Computed values

Compound	Symmetry	Case	Theory	Remark	E$_{surf}$ [J m-2]	experimental value
(11$\bar{2}$0) trigonal Cd$_2$HgS$_2$Se surface	P3m1	8.5 Å thick	DFT (PBE)	-	0.2	-
GaAlP2	Pmc21	(010) surface, 20.2 Å film	DFT (PBE)	-	0.6	-
(111) β-cobalt surface	-	16.0 Å thick	MEAM (force field)	-	1.9	Co (Fm-3m): mean surface energy = 2.282 J/m² (high temperature, near melting point)
(010) monoclinic IrPd$_2$NiGe$_2$ surface	P2$_1$/m	3.8 Å thick	SevenNet-0 (machine-learned potential)	-	1.4	-
W2MoSi6	C222	(001) surface, 6.6 Å film	MS2	doubtful: it includes the strain energy of another functional's geometry	2.3	-
(11$\bar{2}$0) rhombohedral PdAuAl$_4$ surface	R$\bar{3}$m	6.4 Å thick	DFT (PBE)	-	1.2	-
(110) tetragonal Hf$_2$RuNi surface	P4/mmm	8.9 Å thick	DFT (PBEsol)	-	2.0	-
(11$\bar{2}$0) hexagonal ordered W$_{0.5}$Mo$_{0.5}$C surface	P$\bar{6}$m2	8.7 Å thick	BLYP	doubtful: it includes the strain energy of another functional's geometry	3.0	-
Sn2GeSi	Cm	(010) surface, 5.5 Å film	DFT (PBEsol)	-	0.4	-
(100) monoclinic LiCuO$_2$ surface	C2/m	10.0 Å thick	PBE+U	doubtful: it includes the strain energy of another functional's geometry	0.1	-
(0001) A-type cerium(III) oxide surface	-	5.9 Å thick	DFT (PBEsol)	-	0.8	-
(010) monoclinic AlBNAs surface	Cm	3.9 Å thick	DFT-LDA	doubtful: it includes the strain energy of another functional's geometry	1.8	-
(110) tetragonal NiRu surface	P4/mmm	10.9 Å thick	RPBE	doubtful: it includes the strain energy of another functional's geometry	2.4	-
(010) monoclinic ordered In$_{0.25}$Al$_{0.75}$As surface	Cm	10.2 Å thick	PET-OMat-S+D3(BJ) (machine-learned potential)	-	0.9	-
(010) monoclinic In$_3$PAsSb surface	Cm	8.7 Å thick	WC	doubtful: it includes the strain energy of another functional's geometry	0.5	-
(11$\bar{2}$0) rhombohedral ordered In$_{0.8}$Ga$_{0.2}$P$_{0.4}$As$_{0.6}$ surface	R3m	6.3 Å thick	PBE+D3	doubtful: it includes the strain energy of another functional's geometry	0.7	-
(11$\bar{2}$0) rhombohedral ordered InP$_{0.6}$Sb$_{0.4}$ surface	R3m	8.7 Å thick	PET-OMAD-S (machine-learned potential)	-	0.5	-
(100) orthorhombic Ga$_2$AlAs$_3$ surface	Imm2	10.0 Å thick	r²SCAN+D3(BJ)-ATM	-	0.9	-
CoNiSi	Pmn21	(100) surface, 3.7 Å film	PET-OMat-S (machine-learned potential)	-	2.1	-
(10$\bar{1}$0) rhombohedral ordered Mg$_{0.5}$Zn$_{0.5}$Se surface	R$\bar{3}$m	6.6 Å thick	r2SCAN meta-GGA	-	0.5	-
Mo2Co2Ni	I4/mmm	(110) surface, 7.4 Å film	r2SCAN meta-GGA	doubtful: it includes the strain energy of another functional's geometry	2.8	-
(11$\bar{2}$0) trigonal GaAl$_2$P$_3$ surface	P3m1	7.7 Å thick	revPBE	doubtful: it includes the strain energy of another functional's geometry	0.8	-
(100) orthorhombic ordered Hf$_{0.5}$Zr$_{0.5}$Si surface	Pmn2$_1$	7.5 Å thick	DFT (PBEsol)	-	2.1	-
rock-salt AlAs	Fm-3m	(001) surface, 5.2 Å film	r2SCAN meta-GGA	-	0.4	-